Simulation summary

Co₅Fe (P6̄m2, #187) | MEAM (force field) | cell volume per atom: 11.2 A^3/atom
CN₂Zr₃ (Immm, #71), (010) slab, 9.2 Å thick film | DFT (LDA) | DOS near E_F (about ±0.2 eV): 0.237 states/eV per atom
ordered BaTe₀.₅S₂.₅ (Cmm2, #35) | DFT-PBEsol | m_h* (harmonic average over directions): 0.726 m₀ | VRH shear modulus G: 28.54 GPa | VRH-averaged elastic modulus E: 69.47 GPa | highest Gamma-point phonon wavenumber of the calculated cell: 428.4 cm-1 | Poisson's ratio (Voigt–Reuss–Hill average): 0.217 | longitudinal acoustic velocity (polycrystalline average): 4.085 km/s
Si₃TiV₄ (I4/mcm, #140) | DFT (LDA) (remark: doubtful: it includes the strain energy of another functional's geometry) | formation energy: -0.57 eV per atom
Al₃As₃Ga₂Sb₂ (Cm, #8), neutral Sb vacancy (VSb) (next to 4 Al), 30-atom supercell | PBE+D3(BJ) (remark: doubtful: the moment doesn't fit the electron count, so bands are partly filled on this k-mesh) | M_tot per cell: 0.538 μB | largest local magnetic moment (spin contribution): 0.176 μB
Ga₃Te₄ (Fd3̄m, #227), substitutional Zn on the Ga site (ZnGa) (4-fold site), 16.7% Zn doping | DFT (r2SCAN) | DOS near E_F (about ±0.4 eV): 0.204 states/eV per atom
chalcostibite copper antimony disulphide, (100) slab, 15.0 Å thick film | r2SCAN+rVV10 | ionisation energy: 5.13 eV; vs experiment: CuSbS2 (Pnma): ionisation energy = 4.98 eV (surface cleaned in vacuo, no thermal treatment, Sb- and S-rich surface, XPS)
GeSb₂Se₄ (R3̄m, #166), (112̄0) slab, 3.9 Å thick film | DFT-PBEsol | ionisation energy: 5.23 eV
As₂CaCd₂ (P3̄m1, #164), neutral Cd self-interstitial (Cdᵢ), 30-atom supercell | DFT-PBE | calculated occupied-unoccupied gap: 0.000 eV
Al₄MgO₈Zn (F4̄3m, #216), neutral Al vacancy (VAl), pure-element reservoirs, 28-atom supercell | DFT-PBE | formation enthalpy: 11.47 eV
FeCl3 (P312), sheet, 2 layers | rev-vdW-DF2 | ⟨d_NN⟩: 2.385 angstrom | distance between the outermost atomic planes: 8.548 angstrom | mean interlayer d-spacing: 5.797 angstrom
CuAu-type NiPt, (110) slab, 11.5 Å thick film | DFT-PBE | γ_surf: 2.01 J m-2
LiIn (Pm-3m), neutral Li-on-In antisite, 32-atom cell | SCAN | DOS near E_F (about ±0.4 eV): 0.291 states/eV per atom
NbO₅Ta (P1, #1), substitutional Ti on the Ta site (TiTa) (site 3 of 3), 1 out of 6 | r2SCAN+D3(BJ)-ATM (remark: doubtful: it includes the strain energy of another functional's geometry) | ΔE_sub: 1.99 eV
LiPt₂Sn (P6₃/mmc, #194) | DFT-PBE | DOS near E_F (about ±0.2 eV): 0.400 states/eV per atom
CrHf₂N₃ (P3̄m1, #164), (101̄0) slab, 5.5 Å thick film | DFT-PBE | net magnetization: 0.15 μB/atom